SrTb2S4 (Pnma): calculated and measured properties

Density. Calculations give 5.11 g/cm³ with r2SCAN and 5.19 g/cm³ with r2SCAN+rVV10. Experiment gives 5.16 g/cm³ (CaFe2O4 type, X-ray density).